Calculations on a Cu dopant on a Ga site in β-Ga2O3 [No. 12] (6-fold O-coordinated Ga site, mean distance 2.00 Å, total magnetic moment 2 μB for q = 0 and 1 μB for q = -1) with DFT (r2SCAN) (remark: such energies were too low in their lab check) yield a vertical emission energy for radiative electron capture at charge state 0 of 0.34 eV and a vertical electron photoionization energy of the defect in charge state -1 of 2.05 eV.